A neutral aluminum vacancy in CaCu2AlS4 [I-42m] (32-atom supercell, elemental reference states) was studied in PET-OMat-S (machine-learned potential), where its formation enthalpy equals 4.85 eV. Within r2SCAN, the (001) surface of NiCu [I41/amd] (12.2 Å film) (remark: doubtful) is found to have an E_vac − EF of 4.82 eV. SnPbSi8Ge8C2 [P1] was studied in HSE06, where its mean atomic volume equals 20.1 Å³/atom. A neutral aluminum-on-iridium antisite in Ir2Al3 [P-3m1] (45-atom supercell, Al-rich conditions) was studied in optB88-vdW (remark: doubtful: it includes the strain energy of another functional's geometry), where its formation enthalpy equals -1.09 eV. A neutral ruthenium vacancy (site 2 of 2) in Mo2RuTe4 [P1] (28-atom supercell, elemental reference states) was studied in HSE06 (remark: doubtful: it includes the strain energy of another functional's geometry), where its formation enthalpy equals 3.12 eV. Cd substituting for Mn in Cs2MnF5 [P4/mmm] (1 in 4) was studied in HSE03 (remark: not the ground state), where its theoretical widest band gap in the vicinity of the Fermi level equals 2.908 eV, its theoretical gap between the highest occupied and lowest unoccupied levels equals 2.908 eV, its total magnetic moment per cell equals 11 μ_B and its largest atomic spin magnetic moment equals 3.441 μ_B. CsCaMnCl6 [C2] was studied in PET-OMat-S (machine-learned potential), where its formation energy equals -1.89 eV per atom. Sc4HfRu [P4/mmm] was studied in r2SCAN, where its unit-cell parameter a equals 3.234 Å, its c-axis length equals 12.58 Å, its volumetric mass density equals 5.798 g/cm³, its mean nearest-neighbour distance equals 2.946 Å and its shortest interatomic contact equals 2.743 Å.